Compound, Symmetry, Case, Theory, Remark, Result
CaMgV4O10, Amm2, -, HSE, -, magnetic moment per atom 0.25 μB per atom
Sr2HfZrP4, Cmmm, "P2/m-ordered, unlike-pair fraction 62%", MACE-MPA-0 (machine-learned potential), -, energy measured from that of the P2/m ordering with an unlike-pair fraction of 46% 356.5 meV atom⁻¹
SiSn, F-43m, "+1.5% biaxial strain in the (111) plane, other dimensions held", rMS-RPBEl, -, m_e* 0.14 m_e
Ba3SrAu2O, Cmmm, -, optB88-vdW, doubtful: it includes the strain energy of another functional's geometry, energy relative to the Immm ordering 71.03 meV atom⁻¹